* reduced-density amorphous InGaZnO4 (ρ = 4.75 g cm⁻³), O atom (bonded to 4 Zn; 2.64 Å from the defect) at an O vacancy holding one H (charge -1; as H on metal; the missing O was bonded to 2 In and 1 Zn; nearest metals In at 2.1 Å, In at 2.1 Å, Zn at 2.2 Å, Zn at 2.7 Å and Zn at 3.6 Å): r2SCAN meta-GGA (remark: such values missed their lab check; a learned potential made the glass; metals trap two of the electrons, and in HSE06 such forms are almost never as stable as charge +1) oxygen-17 quadrupolar coupling C_Q -2.93 MHz, electric field gradient asymmetry parameter 0.49